First-principles data

ωB97M(2)//PBE0-D3(BJ) run on gas-phase reaction Mg(OEt)2 + NH3 → Mg(NH2)(OEt) + EtOH (remark: not checked against measurements; the saddle lies below the separated products; the reactants first form a complex; the barrier from the reactants' complex may be much higher) finished: apparent enthalpy barrier of the single step at 298 K, relative to infinitely separated reactants = -34.9 kJ mol⁻¹
ωB97M-V/SMD//B3LYP-D4 run on second transition state in the aqueous cleavage of the Si-O bond of Si(OSiH3)(OH)2-OSiH3 (a cluster model of SiO2) by HF with H3PO4, 3 further explicit waters, etchant at 1 mol/L, its parts already together, associative path; at this point: H transfer finished: Wiberg bond order (WBO) of the silicon–oxygen bond to the leaving group = 0.44, IAO net charge q(Si) of the central atom = 1.91 e, leaving O atom charge (IAO) = -0.91 e
transition-state theory on optB88-vdW//r2SCAN+rVV10 run on pristine (100) surface of TiN, bis(ethylcyclopentadienyl)ruthenium adsorbed on a full inhibitor layer of 1,2,4-triazole (bound by triazole → C2H2N3* + ½ H2; 5.6 per nm²), less one molecule per cell,, 1.78 nm² cell (remark: not checked against measurements; with estimated vibrations) finished: Arrhenius E_des for intact molecular desorption at 250 °C = 1.05 eV, log10 of the molecular desorption rate constant in s⁻¹ at 150 °C = 5.7, log10 of the molecular desorption rate constant in s⁻¹ at 250 °C = 8.1, log10 of the molecular desorption rate constant in s⁻¹ at 350 °C = 9.7
ωB97M-V//ωB97X-D3(BJ) run on reaction SiH3N(CH3)2(g) + SiH2Cl2(g) → SiH3SiHCl2(g) + HN(CH3)2(g) (remark: not checked against measurements) finished: ΔHr(T = 298 K) = 53.4 kJ mol⁻¹, reaction free energy ΔG at 100 °C and 1 bar = 49.8 kJ mol⁻¹, reaction free energy ΔG at 200 °C and 1 bar = 48.9 kJ mol⁻¹, reaction free energy ΔG at 300 °C and 1 bar = 48.1 kJ mol⁻¹, reaction free energy ΔG at 400 °C and 1 bar = 47.2 kJ mol⁻¹
r²SCAN run on BeO (P63mc), I2 stacking fault on (0001), under 2% compressive biaxial strain in the plane, repeated every 48 Å (remark: not checked against measurements) finished: theoretical band gap of the perfect crystal = 8.852 eV
r2SCAN+rVV10 run on Bi_4 cluster supported on a MoS2 monolayer, lowest form found, unreacted with the surface (remark: this method missed its lab check) finished: energy gain per atom on clustering of isolated adatoms (positive if clustering is favorable) = 1.82 eV, E_(N−1) + E1 − EN (adsorbed clusters and isolated adatom) = 3.17 eV, E_bind per atom, free-atom reference (positive = stable) = 2.14 eV, ΔE of fission into supported clusters of size 2 and 2 = 3.23 eV
HISS + transition-state theory with a kT/h prefactor run on silicon dangling bond with two O back-bonds and one Si back-bond near the SiO2/Si(110) interface, 1.4 Å into the amorphous SiO2 from interface 1, total charge -1, reaction: Si-H + H in a bond of the channel → bare Si + H2 (remark: one path at one site in one model; the bonds that change differ from those named; the products have a lower arrangement; the same calculation in HSE06 missed its lab check) finished: log10(k_reverse [s⁻¹]) at 125 °C, incl. ZPE = 5.4, log10(k_reverse [s⁻¹]) at 400 °C, incl. ZPE = 8.7
r²SCAN run on VSi2 (P6222), freestanding 0.63 nm thick membrane with (0001) surface orientation, made, 3 atomic layers (remark: this method missed its lab check on elements' work functions; magnetic here, unlike the bulk, perhaps spuriously) finished: work function Φ = 4.03 eV
scalar-relativistic LDA run on an isolated pair of neutral N and Sc atoms, lowest electronic state found, relative to the separate atoms (remark: not checked against measurements) finished: interaction energy at a separation of 0.35 Å = 935.9 eV, interaction energy at a separation of 0.4 Å = 677.4 eV, interaction energy at a separation of 0.45 Å = 505.6 eV, interaction energy at a separation of 0.6 Å = 212.0 eV, interaction energy at a separation of 0.7 Å = 115.6 eV, interaction energy at a separation of 0.8 Å = 61.92 eV
HSE06 on r2SCAN geometries run on TiC (Fm-3m), Co migration by the vacancy mechanism, on Ti's site, paired with a vacancy of Ti (remark: not checked against measurements; an upper bound; a lower path may be missing; a hybrid on so coarse a k-mesh is unreliable in a metal; activation energies built on it missed their lab check) finished: activation energy for migration in three dimensions = 6.03 eV
HSE06 on r2SCAN geometries run on non-crystalline Ga2O3, Ga atom (bonded to 4 O; 3.26 Å from the defect) at an O vacancy holding two H (charge +2; as one H on metal and a hydroxyl; the missing O was bonded to 3 Ga; nearest metals Ga at 1.8 Å, Ga at 1.8 Å, Ga at 2.6 Å, Ga at 3.1 Å and Ga at 3.5 Å) (remark: such values missed their lab check; a learned potential made the glass) finished: NQCC C_Q for Ga-71 = 23.0 MHz
rev-vdW-DF2//r2SCAN+rVV10 run on rearranged form of bare β-Si3N4(0001), after replacing 2.0 N per nm² by 3 F each, reaction N(surface) + 3/2 F2(g) → 3 F(surface) + 1/2 N2(g), 1.50 nm² cell (remark: not checked against measurements; a rebuilt layer, which a real surface needn't reach; its edge-sharing tetrahedra may be unusually reactive) finished: mean ΔE_rxn from zero up to this coverage = -15.71 eV